Formula & System & Theory & Remark & Core-level C 1s binding-energy shift (relative to C bonded to H, 2 C and Ru in gaseous Ru(EtCp)(dmpd), C-C 1.43 Å, C-Ru 2.22 Å) [eV] \\
\hline
hydroxylated α-cristobalite SiO$_{2}$(101) (single silanols, 4.9 OH/nm²) & C atom (in C7H9O3Ru; bonded to H, O and 2 C; one of 2 alike) of the adsorbed product of the step O-Ru(EtCp)* + O3 → O-Ru(EtCpO3)* (earlier: Ru(EtCp)(dmpd) binds at O-H and loses dmpd as Hdmpd; dmpd = 2,4-dimethylpentadienyl), adsorbate coverage of 0.61 per nm² & PBEsol ΔSCF on r²SCAN+rVV10 geometries & not checked against measurements; the product may have lower forms & 1.95 \\